{"compound": "MoCuO4", "space_group": "Cmmm", "method": "GGA-PBEsol", "remark": "doubtful", "lowest q = 0 optical phonon frequency ν_opt (minus sign if imaginary) [1/cm]": -80.21}
{"compound": "HfZrInAl", "space_group": "P4mm", "method": "PET-OMAD-S (machine-learned potential)", "lowest q = 0 optical phonon frequency ν_opt (minus sign if imaginary) [1/cm]": 91.87}
{"compound": "C2H4O2SSe", "space_group": "Pc", "system": "at 1.5 GPa", "method": "rVV10", "lowest q = 0 optical phonon frequency ν_opt (minus sign if imaginary) [1/cm]": 37.28}
{"compound": "Pt8Cu", "space_group": "I4/mmm", "method": "EAM (force field)", "lowest q = 0 optical phonon frequency ν_opt (minus sign if imaginary) [1/cm]": 83.04}
{"compound": "In2PbC", "space_group": "P63/mmc", "method": "PET-OMAD-S (machine-learned potential)", "lowest q = 0 optical phonon frequency ν_opt (minus sign if imaginary) [1/cm]": 18.48}
{"compound": "FePdNi6", "space_group": "P4/mmm", "method": "DFT-LDA", "lowest q = 0 optical phonon frequency ν_opt (minus sign if imaginary) [1/cm]": 143.0}
{"compound": "C8H5ClN4", "space_group": "P-1", "system": "at 1.5 GPa", "method": "rVV10", "lowest q = 0 optical phonon frequency ν_opt (minus sign if imaginary) [1/cm]": 37.46}
{"compound": "ScZrNO2", "space_group": "Imma", "method": "MACE-MPA-0 (machine-learned potential)", "lowest q = 0 optical phonon frequency ν_opt (minus sign if imaginary) [1/cm]": -163.6}
{"compound": "V5Ga2C3", "space_group": "R-3m", "method": "PET-OMat-S (machine-learned potential)", "lowest q = 0 optical phonon frequency ν_opt (minus sign if imaginary) [1/cm]": 92.82}
{"compound": "Ta4TiC5", "space_group": "R-3m", "method": "PET-OMat-S (machine-learned potential)", "lowest q = 0 optical phonon frequency ν_opt (minus sign if imaginary) [1/cm]": 79.18}
{"compound": "Ru2AgNiAl4", "space_group": "P4mm", "method": "PET-OMat-S (machine-learned potential)", "lowest q = 0 optical phonon frequency ν_opt (minus sign if imaginary) [1/cm]": 68.38}
{"compound": "Zn4NiCuGa2", "space_group": "P4/mmm", "method": "HSE", "lowest q = 0 optical phonon frequency ν_opt (minus sign if imaginary) [1/cm]": -77.14}
{"compound": "Cd3HgS3Se", "space_group": "Amm2", "method": "GGA-PBEsol", "lowest q = 0 optical phonon frequency ν_opt (minus sign if imaginary) [1/cm]": 28.37}
{"compound": "Mn5FeCo4", "space_group": "P4/mmm", "method": "GGA-PBEsol", "lowest q = 0 optical phonon frequency ν_opt (minus sign if imaginary) [1/cm]": 98.21}
{"compound": "RhAu3Cu4", "space_group": "I4/mmm", "method": "GGA-PBEsol", "lowest q = 0 optical phonon frequency ν_opt (minus sign if imaginary) [1/cm]": 82.02}
{"compound": "RbKSc2Sb2O", "space_group": "I4mm", "method": "SevenNet-l3i5 (machine-learned potential)", "lowest q = 0 optical phonon frequency ν_opt (minus sign if imaginary) [1/cm]": -58.96}
{"compound": "NiMn2NbO6", "space_group": "P1", "method": "CHGNet 0.3.0 (machine-learned potential)", "lowest q = 0 optical phonon frequency ν_opt (minus sign if imaginary) [1/cm]": 111.8}
{"compound": "C17H22B10", "space_group": "P-1", "system": "at 1 GPa", "method": "PET-OMAD-S+D3(BJ) (machine-learned potential)", "lowest q = 0 optical phonon frequency ν_opt (minus sign if imaginary) [1/cm]": 44.29}
{"compound": "Cs2UO2Cl4", "space_group": "C2/m", "system": "+4.5% biaxial strain in the (010) plane, other dimensions held", "method": "r²SCAN", "lowest q = 0 optical phonon frequency ν_opt (minus sign if imaginary) [1/cm]": 24.59, "⟨ε∞⟩": 2.590, "static refractive index n(0) averaged over directions": 1.609, "observed": "unstrained Cs2UO2Cl4 (C2/m): refractive index = 1.608 (at 589 nm, least principal value)"}
{"compound": "As2STe2", "space_group": "P2/m", "method": "SevenNet-0+D3(BJ) (machine-learned potential)", "lowest q = 0 optical phonon frequency ν_opt (minus sign if imaginary) [1/cm]": -50.22}
{"compound": "Y2TiNiSi2", "space_group": "P-4m2", "method": "PET-OMat-S (machine-learned potential)", "lowest q = 0 optical phonon frequency ν_opt (minus sign if imaginary) [1/cm]": 110.2}
{"compound": "Rb2AgAuH6", "space_group": "I4/mmm", "method": "GGA-PBEsol", "lowest q = 0 optical phonon frequency ν_opt (minus sign if imaginary) [1/cm]": 52.90}
{"compound": "Ni2AgRu4", "space_group": "Imm2", "method": "PET-OMat-S (machine-learned potential)", "lowest q = 0 optical phonon frequency ν_opt (minus sign if imaginary) [1/cm]": 74.22}
{"compound": "Pb2CdSnS4", "space_group": "Cmmm", "method": "GGA-PBEsol", "lowest q = 0 optical phonon frequency ν_opt (minus sign if imaginary) [1/cm]": 10.25, "reflectance R at λ = 589 nm [%]": 46.52, "refractive index at 589 nm": 4.391, "extinction coefficient at 589 nm": 1.944, "refractive index at 193 nm": 1.043, "extinction coefficient at 193 nm": 1.808}